HfZr4Ag (space group P4/mmm), (110) surface, 6.6 Å film
functional: DFT-HSE06
computed energy gap: 0.00 eV

YS2 (space group P21/c)
functional: PET-MAD-S 1.6 (machine-learned potential)
GH: 43.93 GPa
Young's modulus (Voigt–Reuss–Hill average): 112.2 GPa
Poisson's ratio νH in the Hill approximation: 0.277
polycrystalline longitudinal elastic wave velocity vl: 5.833 km/s
shear sound speed (polycrystalline): 3.237 km/s
elastic Debye temperature θD: 394.1 K

Mn₂VAs (space group Fm-3m)
functional: r2SCAN+SOC
density of states within about 0.4 eV of the Fermi energy: 0.352 states/eV per atom

Rh (space group Fm-3m), (001)-oriented surface, 13.2 Å film
functional: DFT-PBEsol
density of states within about 0.2 eV of the Fermi energy: 1.426 states/eV per atom

SrMg2F6 (space group P-31m)
functional: DFT-HSE06
computed energy gap: 9.34 eV

KRb3Al4As4O2 (space group P1)
functional: SevenNet-0+D3(BJ) (machine-learned potential)
shear sound speed (polycrystalline): 1.847 km/s
elastic Debye temperature θD: 213.1 K

Ga₂Zn₂LaCa₂ (space group R-3m), (11-20)-oriented surface, 11.1 Å film
functional: r2SCAN+D3(BJ)
computed energy gap: 0.00 eV

IrTi₂WO₈ (space group Cmm2), fluorine-for-oxygen substitution (site 2 of 4), 6.25% F
functional: DFT-r2SCAN
unit-cell parameter a: 6.715 Å
length of lattice vector b: 6.671 Å
c-axis lattice parameter: 5.813 Å
average distance from the dopant site to its 3 nearest neighbors: 2.150 Å
per-atom volume change ΔV/V0: 1.038 %